Computed values

HSE06 hybrid DFT predicts that Hf at the Ca position (HfCa) in CaRh2Ge2 in I4/mmm (1 out of 5) has a substitution energy of 1.24 eV.